2H-CuInO2 [P63/mmc], -2.4% biaxial strain in the (0001) plane
functional: PBE0
computed bandgap energy: 2.50 eV